Simulation summary

Q: What does r2SCAN give for CdSbSe$_2$I (No. 12)?
A: The E$_{form}$ is -0.55 eV/atom.

Task: estimate the PBEsol result for a (001) film of GaIn$_5$Mg$_4$ (approximately 14 Å thick, indexed in the unit cell of the ordered structure).
Answer: vacuum work function 3.86 eV

Task: estimate the PBEsol result for Cu substituting for Ni (site 1 of 2) in Fe2Pt5Ni3 (P4/mmm) (16.7% Cu).
Answer: density of states within about 0.4 eV of the Fermi energy 1.232 states/eV per atom, degree of spin polarisation around E$_F$ -23.54 %, total spin moment per cell 17.5 Bohr magnetons and highest spin moment of any atom 2.916 Bohr magnetons

Q: What does PBEsol give for the $\mathrm{Fe_{Co}}$ defect in Al$_2$CoMn$_2$B$_2$ (No. 65) (1/5 substitution)?
A: The a-axis lattice constant is 2.854 Å, the unit-cell parameter b is 16.60 Å, the unit-cell parameter c is 2.817 Å, the ⟨d$_{NN}$⟩ (dopant site, 8-fold coordination) is 2.424 Å and the volume change per atom is -0.138 %.

Q: What does HSE06 give for a neutral Al vacancy (next to 2 N) in Ga3Al3NAs5 (Pm) (24-atom cell)?
A: The density of states within about 0.4 eV of the Fermi energy is 0.198 states/eV per atom.

Q: What does r2SCAN give for CoK$_5$SeO$_2$ (No. 123)?
A: The a-axis lattice constant is 5.295 Å and the unit-cell parameter c is 8.729 Å.

Q: What does PBEsol give for a (001)-oriented surface of Ga$_2$In$_2$La$_3$ (No. 12) (7.8 Å thin film)?
A: The calculated bandgap energy is 0.00 eV.

Q: What does PBEsol give for a sheet of Ga$_6$In$_2$Se$_7$S?
A: The VBM depth below vacuum is 5.80 eV.